{"compound": "gaseous BCl3(NCMe)", "system": "name: (acetonitrile)trichloroboron", "method": "PBE0-D3(BJ)//ωB97X-D3(BJ)", "remark": "not checked against measurements", "ionization energy without geometry relaxation [eV]": 9.69, "ionization energy (adiabatic) [eV]": 9.37, "AEA [eV]": 1.40, "first VDE of the corresponding monoanion [eV]": 3.16}